According to r2SCAN+U and HSE06, mozartite CaMnSiO₄(OH) has an ω_LO,max of 2620 1/cm.

According to r2SCAN+U+rVV10 and HSE06, MoCl₃ (P3̄1c, no. 163) has an ω_LO,max of 342 1/cm.